r2SCAN with HSE06 band edges predicts that tantalum substituting for indium (TaIn) in bixbyite In2O3 [Ia-3] (on the 24d site with 6 O neighbours at a mean 2.19 Å, with the pure elements as reservoirs) (remark: not checked against measurements) has a formation energy with the Fermi level at midgap of -6.34 eV and a lowest-formation-energy charge state at midgap of 2 e.